Simulation summary

With r²SCAN's bands fitted to HSE06's (with spin-orbit coupling), we obtain for hexagonal GST124 in R-3m (temperature: 600, bands: hse06, doping: 19) a band gap of the bands used, in HSE06 with spin-orbit coupling, negative for an overlap of 0.21 eV.
Calculations on HfMoTe2Se2 in P-3m1 (temperature: 300, bands: hse06, doping: 20) with r²SCAN's bands fitted to HSE06's (with spin-orbit coupling) yield a band gap of the bands used, in HSE06 with spin-orbit coupling, negative for an overlap of 0.02 eV.
Calculations on platinum diiodide in R-3 (temperature: 600, bands: hse06, doping: 21) with r²SCAN's bands fitted to HSE06's (with spin-orbit coupling) yield a band gap of the bands used, in HSE06 with spin-orbit coupling, negative for an overlap of 1.52 eV.
Calculations on ScWB4 in P2/m (temperature: 600, bands: hse06, doping: 20) with r²SCAN's bands fitted to HSE06's (with spin-orbit coupling) yield a band gap of the bands used, in HSE06 with spin-orbit coupling, negative for an overlap of -0.12 eV.
With r²SCAN's bands fitted to HSE06's (with spin-orbit coupling), we obtain for cubic magnesium peroxide (temperature: 600, bands: hse06, doping: 21) a band gap of the bands used, in HSE06 with spin-orbit coupling, negative for an overlap of 6.56 eV.
Calculations on AgScOSe in P4/nmm (temperature: 600, bands: hse06, doping: 21) with r²SCAN's bands fitted to HSE06's (with spin-orbit coupling) yield a band gap of the bands used, in HSE06 with spin-orbit coupling, negative for an overlap of 1.96 eV.
With r²SCAN's bands fitted to HSE06's (with spin-orbit coupling), we obtain for RuAl2 in I4/mmm a band gap of the bands used, in HSE06 with spin-orbit coupling, negative for an overlap of 0.45 eV.
Calculations on InAlSb2 in I-42d (temperature: 300, bands: hse06, doping: 19) with r²SCAN's bands fitted to HSE06's (with spin-orbit coupling) yield a band gap of the bands used, in HSE06 with spin-orbit coupling, negative for an overlap of 1.15 eV.
With r²SCAN's bands fitted to HSE06's (with spin-orbit coupling), we obtain for MoSiSe4 in P-3m1 (temperature: 300, bands: hse06, doping: 20) a band gap of the bands used, in HSE06 with spin-orbit coupling, negative for an overlap of 0.38 eV.
Calculations on Ag3Cu8AuO6 in C2/m (temperature: 600, bands: hse06, doping: 19) with r²SCAN's bands fitted to HSE06's (with spin-orbit coupling) yield a band gap of the bands used, in HSE06 with spin-orbit coupling, negative for an overlap of 1.79 eV.
With r²SCAN's bands fitted to HSE06's (with spin-orbit coupling), we obtain for Cs2AuCl in Fm-3m (temperature: 600, bands: hse06, doping: 21) a band gap of the bands used, in HSE06 with spin-orbit coupling, negative for an overlap of 3.76 eV.
With r²SCAN's bands fitted to HSE06's (with spin-orbit coupling), we obtain for ThZr6Ni7In3PbBi3 in R3 (temperature: 900, bands: hse06, doping: 19) a band gap of the bands used, in HSE06 with spin-orbit coupling, negative for an overlap of 0.47 eV.